Simulation summary

| compound | space group | functional | E_f [eV/atom] |
|---|---|---|---|
| Na3Li3Bi2 | P3m1 | DFT (PBE) | -0.42 |